Simulation summary

Zn₁₅CdGe₁₆As₈P₂₄ [P1, #1] was studied in r²SCANh, where its E_f equals -0.3 eV per atom.
Within RPBE, the (130) face of AlZr₃N [Cmcm, #63] is found to have a RPBE adsorption energy of H of -1.071 eV.
The (010) face of SnBa₁₅O₄F₂₄ [Cm, #8] was studied in DFT-r2SCAN, where its surface formation energy equals 0.4 J m-2.
Sc2Al3 [Fdd2] was studied in DFT-r2SCAN, where its E_f equals -0.5 eV per atom.